| crystal | symmetry | case | theory | remark | result |
|---|---|---|---|---|---|
| CGaTaTi | P-3m1, #164 | +3% biaxial strain in the (0001) plane | optB88-vdW | - | N(E) within ~0.2 eV of EF 0.350 states/eV per atom; strain energy 24.98 meV/atom; average in-plane stress (tensile positive) 8.999 GPa |
| GeSc2Se6Si | R3, #146 | -4.5% biaxial strain in the (0001) plane | TM | - | theoretical Eg^dir 1.235 eV |
| MgCu2SiSTe3 | Cm | - | hybrid DFT (HSE06) | - | volume per atom 25.4 Å^3/atom |
| AlInIr6V4 | I4/mmm, #139 | - | DFT (r2SCAN) | doubtful: the cell and its end members may not have kept one structure | E_mix (ref. V2Ir3Al and V2Ir3In, both P4/mmm) 36.01 meV/atom |
| Al6La2Pd | P-3m1, #164 | - | optB88-vdW | doubtful: it includes the strain energy of another functional's geometry | formation energy -0.57 eV atom⁻¹ |
| ordered Mg0.75Zn0.25O | Cmmm, #65 | -1% biaxial strain in the (001) plane | DFT (r2SCAN) | - | maximum distance from O to its first-shell neighbors 2.128 Å; lattice strain perpendicular to the (001) planes 0.541 % |
| CoPt4 | I4/m, #87 | - | revTPSS | - | magnetic moment per atom 0.60 μB/atom |
| BiLiSr | I41md, #109 | - | DFT (PBEsol) | - | theoretical VBM–CBM gap 0.24 eV |
| Ga4Al3Sb4As3 | R3m | - | hybrid DFT (HSE06) | - | theoretical VBM–CBM gap 0.33 eV |
| Cu2In4PSbSe4 | C222, #21 | - | DFT (PBEsol) | - | bulk modulus 59 GPa |
| AsMo | P-6m2, #187 | -3% uniaxial strain along [0001], other dimensions held | DFT (r2SCAN) | - | ab-plane electron-phonon resistivity at 300 K 14.39 uOhm cm; phonon-limited resistivity along the c axis at 300 K 10.58 uOhm cm; electron-phonon mass enhancement parameter λ 0.244; electron mean free path λ (300 K) 9.723 nm |
| AlAsSZn | R3m, #160 | - | HSEsol | - | theoretical VBM–CBM gap 2.14 eV |